{"formula": "triclinic LiAgPbSnS2Se2", "sg": "P1, triclinic", "xc": "TPSS", "remark": "doubtful", "CBM effective mass [m_0]": 0.56}
{"formula": "NaBaSrO6I", "sg": "F-43m", "xc": "HSE06", "theoretical energy band gap [eV]": 4.65}